Simulation summary

adsorbed Si(CH3)2(OC(CH3)(CHC(CH3)(O))) on cobalt (0001) by rev-vdW-DF2 → shortest bond from adsorbate C to surface Co 2.00 Å, shortest bond from adsorbate O to surface Co 2.01 Å, shortest bond from adsorbate Si to surface Co 2.27 Å, longest C-C bond length within the adsorbate 1.51 Å, longest C-O bond length within the adsorbate 1.38 Å, O-Si bond length within the adsorbate 1.78 Å
CH3NHC adspecies on the Si termination of CoSi2(111) by rev-vdW-DF2 → shortest bond from adsorbate C to surface Co 1.84 Å, shortest bond from adsorbate C to surface Si 1.86 Å, longest C-N bond length within the adsorbate 1.46 Å, N-H bond length within the adsorbate 1.02 Å, C-H bond length within the adsorbate 1.10 Å
CH3C(CH3)NC(CH3)N on the mixed cobalt/silicon-terminated CoSi (100) surface by rev-vdW-DF2 → shortest bond from adsorbate C to surface Co 2.16 Å, shortest bond from adsorbate N to surface Co 1.89 Å, shortest bond from adsorbate N to surface Si 1.76 Å, longest C-C bond length within the adsorbate 1.51 Å, longest C-N bond length within the adsorbate 1.36 Å
CH3NHCH2 on the mixed aluminum/cobalt-terminated CoAl (110) surface by rev-vdW-DF2 → shortest bond from adsorbate C to surface Co 2.03 Å, shortest bond from adsorbate C to surface Al 2.44 Å, shortest bond from adsorbate H to surface Co 1.73 Å, shortest bond from adsorbate N to surface Al 2.03 Å, longest C-H bond length within the adsorbate 1.18 Å, longest C-N bond length within the adsorbate 1.50 Å